First-principles data

According to RPBE//rev-vdW-DF2, SiH2Cl2 adsorbed on the N(CH3)2-precovered Si-terminated NbSi2(10-12) surface (3.9 N(CH3)2/nm²) (surface cell area 1.53 nm²) (remark: the same calculation in rev-vdW-DF2 missed its lab check on clean surfaces; an adsorbed state may be short-lived; it may split as it lands; it binds differently on the clean surface) has a shift in adsorption energy vs. the clean surface (positive if weaker) of 0.24 eV.

According to RPBE//rev-vdW-DF2, CH3CH2I on the methylcyclopentadienyl-modified Rh(111) slab (initial MeCp surface density 1.9 per nm²) (surface cell area 1.57 nm²) (remark: the same calculation in rev-vdW-DF2 missed its lab check on clean surfaces; the clean surface's cell may differ in width) has a shift in adsorption energy vs. the clean surface (positive if weaker) of 0.45 eV.

At the RPBE//rev-vdW-DF2 level, SiCl4 on EtCp-precovered (1.9 nm⁻²) Ni/Si-terminated NiSi(111) (surface cell area 1.54 nm²) (remark: the same calculation in rev-vdW-DF2 missed its lab check on clean surfaces; the clean surface's cell may differ in width) shows a shift in adsorption energy vs. the clean surface (positive if weaker) of -0.04 eV.

At the RPBE//rev-vdW-DF2 level, SiH4 on Cl-precovered (7.2 Cl/nm²) Ru/Si-terminated CsCl-type RuSi(110) (surface cell area 0.97 nm²) (remark: the same calculation in rev-vdW-DF2 missed its lab check on clean surfaces; the surface itself rearranges; the layer rearranges into a higher form than its reference, and a lower one may exist; an adsorbed state may be short-lived; it may split as it lands) shows a shift in adsorption energy vs. the clean surface (positive if weaker) of 0.97 eV.

According to rev-vdW-DF2, NO adsorbed on Ru(0001) precovered with 1.3 dmbd per nm² (1.59 nm² cell, dmbd: 2,3-dimethylbutadiene) (remark: this method missed its lab check on clean surfaces; the clean surface's cell may differ in width) has a shift in adsorption energy vs. the clean surface (positive if weaker) of -0.13 eV.

According to optB88-vdW//rev-vdW-DF2, SiHI2 on Ni-terminated δ-Ni2Si(100) (b < a < c setting) with 5.7 CO nm⁻² preadsorbed (surface cell area 1.05 nm²) (remark: the same calculation in rev-vdW-DF2 missed its lab check on clean surfaces; the layer rearranges into a higher form than its reference, and a lower one may exist; an adsorbed state may be short-lived) has a shift in adsorption energy vs. the clean surface (positive if weaker) of 0.71 eV.

At the r2SCAN+rVV10//rev-vdW-DF2 level, OH adsorbed on Ir(111) precovered with 1.9 acac per nm² (1.61 nm² cell, acac: acetylacetonate) (remark: the same calculation in rev-vdW-DF2 missed its lab check on clean surfaces; the clean surface's cell may differ in width) shows a shift in adsorption energy vs. the clean surface (positive if weaker) of -0.17 eV.

At the r2SCAN+rVV10//rev-vdW-DF2 level, Ti(CH3CH(CH3)O)4 adsorbed on Si-terminated C54-TiSi2(111) precovered with 3.3 N(CH3)2 per nm² (1.82 nm² cell) (remark: the same calculation in rev-vdW-DF2 missed its lab check on clean surfaces; it binds differently on the clean surface) shows a shift in adsorption energy vs. the clean surface (positive if weaker) of 1.19 eV.